crystal & space group & system & method & calculated bandgap [eV] \\
\hline
FeCo3Pd2 & P2/m & lattice parameters set to FeCo3Ni2 values & HISS & 0.0 \\
ordered In0.5Ga0.5O & R-3m & - & HSE06 & 0.0 \\
Pb3ZnSTe2Se & Pm & ε = +2.4% along [001], all other strain components zero & HSE03 & 1.2 \\
ordered FeSi0.25Ge0.75 & Im-3m & - & HSE06 & 0.0 \\